DFT results

With transition-state theory on r2SCAN+rVV10, we obtain for 1-octanethiol adsorbed on SiOCH model surface of methylated a-SiO2 (2.8 Si-CH3/nm², 1.4 OH/nm²) (lateral cell area 2.90 nm², under 10 Pa of gas) (remark: not checked against measurements; one patch of a glass that a learned potential made; the slab may have a lower form) a log10 of the equilibrium fractional coverage by the intact molecule, ignoring reactions (250 °C) of -7.0.

With transition-state theory on optB88-vdW//r2SCAN+rVV10, we obtain for tetrakis(dimethylamido)hafnium adsorbed on a full inhibitor layer of acetylacetone (enol) (bound by Hacac → C5H7O2* + ½ H2; 2.7 per nm²), less one molecule per cell, on W (110), bare (lateral cell area 1.48 nm², under 10 Pa of gas) (remark: not checked against measurements; with estimated vibrations) a log10 of the equilibrium fractional coverage by the intact molecule, ignoring reactions (250 °C) of -6.6.